First-principles data

Crystal & Symmetry & Functional & Formation energy [eV per atom] \\
\hline
ordered Mg$_{0.2}$Cd$_{0.4}$Hg$_{0.4}$Te & Imm2, #44 & PET-OMAD-S (machine-learned potential) & -0.37 \\